DFT results

Formula, Symmetry, Case, Functional, Remark, Result
LuRe2SiC, Cmcm, -, PW91, -, density of states within about 0.2 eV of the Fermi level 0.438 states/eV per atom
Cr4AlSnC2, P-6m2, -, LDA, -, density of states within about 0.2 eV of the Fermi level 0.939 states/eV per atom; spin polarisation near the Fermi level -9.37 %; largest spin moment on one atom 0.680 μB
orthorhombic NiSi, Pnma, +0.5% strain applied along the [010] axis, LDA (VWN), -, density of states within about 0.2 eV of the Fermi level 0.253 states/eV per atom
Heusler FeCo2Si, -, -0.5% equibiaxial strain in (001), PW91, doubtful, density of states within about 0.2 eV of the Fermi level 0.988 states/eV per atom; spin polarisation near the Fermi level -61.03 %
Sr2HfNbO6, P4/mmm, -, vdW-DF-cx, -, density of states within about 0.2 eV of the Fermi level 0.240 states/eV per atom
ScZrCo2In, Cmmm, at p = 7.5 GPa, GGA-PBEsol, -, density of states within about 0.2 eV of the Fermi level 0.936 states/eV per atom
WCrCN, I-4m2, -, GGA-PBE, -, density of states within about 0.2 eV of the Fermi level 0.626 states/eV per atom; spin polarisation near the Fermi level 18.61 %; largest spin moment on one atom 1.970 μB
Li2Be2CTe, P4mm, at p = 10 GPa, PW91, -, density of states within about 0.2 eV of the Fermi level 0.172 states/eV per atom
NbMo2CrN4, P2/m, +3% equibiaxial strain in (100), LAK, doubtful, density of states within about 0.2 eV of the Fermi level 0.358 states/eV per atom; spin polarisation near the Fermi level -5.17 %; largest spin moment on one atom 2.347 μB
W2MoGeSi5, Cm, -, GGA-PBEsol, -, density of states within about 0.2 eV of the Fermi level 0.108 states/eV per atom
VNbO4, I-4m2, -, GGA-PBE, -, density of states within about 0.2 eV of the Fermi level 0.542 states/eV per atom; spin polarisation near the Fermi level 89.66 %; largest spin moment on one atom 1.641 μB
HfSeTe, P3m1, -, rVV10, -, density of states within about 0.2 eV of the Fermi level 0.213 states/eV per atom; mean Fermi velocity 4.151 10⁵ m/s
Ag3Sb, Pm-3m, at p = 20 GPa, LDA, -, density of states within about 0.2 eV of the Fermi level 0.264 states/eV per atom
Ni2TeO, P4/mmm, -, GGA-PBE, not the ground state, density of states within about 0.2 eV of the Fermi level 0.843 states/eV per atom; mean Fermi velocity 4.338 10⁵ m/s; spin polarisation near the Fermi level -19.72 %; largest spin moment on one atom 0.771 μB
VFe2Co, P4/mmm, +1.5% strain applied along the [100] axis, GGA-PBEsol, doubtful, "density of states within about 0.2 eV of the Fermi level 1.015 states/eV per atom; mean Fermi velocity 2.175 10⁵ m/s; spin polarisation near the Fermi level -63.76 %; largest spin moment on one atom 1.816 μB; energy relative to the unstrained cell 1.414 meV/atom; uniaxial stress, positive in tension 2.252 GPa"
WMo3N4, P2/m, +3% uniaxial strain along [010], BLYP, -, density of states within about 0.2 eV of the Fermi level 0.446 states/eV per atom
GeSSe, P3m1, -, LDA, -, density of states within about 0.2 eV of the Fermi level 0.230 states/eV per atom
FeCr2S2Se2, C2/m, "+1.6% biaxial strain in the (001) plane, other dimensions held", GGA-PBE, -, "density of states within about 0.2 eV of the Fermi level 0.536 states/eV per atom; spin polarisation near the Fermi level 88.74 %; largest spin moment on one atom 3.070 μB; energy relative to the unstrained cell 3.278 meV/atom; mean in-plane stress, positive in tension 2.235 GPa"
L12 Cu3Pd, -, -, GGA-PBE, -, density of states within about 0.2 eV of the Fermi level 0.364 states/eV per atom
Li6CSe, P-6m2, at p = 12 GPa, SCAN, -, density of states within about 0.2 eV of the Fermi level 0.094 states/eV per atom
Fe3Ni5Zn2, P4/mmm, -, GGA-PBE, -, density of states within about 0.2 eV of the Fermi level 0.592 states/eV per atom; spin polarisation near the Fermi level -36.90 %; largest spin moment on one atom 2.681 μB
Ag3Cu3Ga2, P-6m2, -, GGA-PBEsol, -, density of states within about 0.2 eV of the Fermi level 0.301 states/eV per atom
NbTi3C4, R-3m, +2% biaxial strain in the (0001) plane, GGA-PBE, -, density of states within about 0.2 eV of the Fermi level 0.243 states/eV per atom
PdNi2Sn, Fm-3m, -, r2SCAN+rVV10, -, density of states within about 0.2 eV of the Fermi level 0.558 states/eV per atom; mean Fermi velocity 6.051 10⁵ m/s
CuO, F-43m, -, GGA-PBEsol, -, density of states within about 0.2 eV of the Fermi level 1.138 states/eV per atom; mean Fermi velocity 2.850 10⁵ m/s
TaNb3Bi4, Pmm2, -, GGA-PBEsol, -, density of states within about 0.2 eV of the Fermi level 0.307 states/eV per atom
NiCdCuAl, F-43m, lattice parameters set to NiPtCuAl values, GGA-PBEsol, -, density of states within about 0.2 eV of the Fermi level 0.357 states/eV per atom; mean Fermi velocity 8.898 10⁵ m/s; largest spin moment on one atom 0.000 μB
HfNbN2, P3m1, -, TPSS, -, density of states within about 0.2 eV of the Fermi level 0.666 states/eV per atom; mean Fermi velocity 2.827 10⁵ m/s
ZrSnSe4, C2/m, +2% strain applied along the [001] axis, LDA, -, "density of states within about 0.2 eV of the Fermi level 0.303 states/eV per atom; energy relative to the unstrained cell 2.095 meV/atom; uniaxial stress, positive in tension 1.301 GPa"
Ti2W2Co5Ni, P4/mmm, -, GGA-PBE, -, density of states within about 0.2 eV of the Fermi level 0.956 states/eV per atom; spin polarisation near the Fermi level 9.68 %; largest spin moment on one atom 1.365 μB
Hf2NiCu, Amm2, -0.8% biaxial strain in the (010) plane, WC, -, "density of states within about 0.2 eV of the Fermi level 0.959 states/eV per atom; mean Fermi velocity 2.255 10⁵ m/s; energy relative to the unstrained cell 1.391 meV/atom; mean in-plane stress, positive in tension -1.772 GPa"
HfMoN2, P-6m2, shear strain of +4.5% between the [11-20] and [1-100] directions, GGA-PBEsol, -, density of states within about 0.2 eV of the Fermi level 0.434 states/eV per atom; mean Fermi velocity 4.794 10⁵ m/s; shear stress 1.549 GPa